First-principles data

With r2SCAN, we obtain for As1 Co1 P1 [P21, #4] a number of electrons in occupied 3d states per Co atom of 7.9, a mean energy of the filled cobalt 3d states measured from the valence band edge of -2.17 eV, a number of electrons in occupied 4s states per As atom of 1.7, a mean energy of the filled arsenic 4s states measured from the valence band edge of -11.13 eV, a number of electrons in occupied 4p states per As atom of 3.4 and a mean energy of the filled arsenic 4p states measured from the valence band edge of -3.83 eV. With r²SCAN+rVV10, we obtain for MgTe [Pmmn] a conduction-band effective mass of 0.24 m_0. Calculations on Ba2Ca3Si4 [C2/m] with r2SCAN yield a total magnetic moment per atom of 0.06 μ_B/atom. Calculations on Al3 Ba2 Zn2 [C2/m, #12] with r2SCAN yield a zz component of the Ba electric-field-gradient tensor in its principal axis system of -8.13 ×10²¹ V/m², an electric field gradient asymmetry η at the barium nucleus of 0.43, a magnitude of e²qQ/h at the Ba site of 46.4 MHz, a highest nuclear quadrupole resonance frequency of barium of 23.9 MHz, a zz component of the Zn electric-field-gradient tensor in its principal axis system of 5.69 ×10²¹ V/m² and an electric field gradient asymmetry η at the zinc nucleus of 0.81.